At the DFT (PBEsol) level, SrPd2Ga [R-3m, no. 166] shows a theoretical density of 7.18 g/cm^3 and a density of states at the Fermi energy of 0.49 per eV per atom.
According to r2SCAN+rVV10, Cd5Sb2Br4 [I-4, no. 82] has a theoretical density of 5.26 g/cm^3, a decomposition energy ΔE_d (compound minus competing phases) of 56 meV/atom and a cohesive energy of 2.20 eV/atom.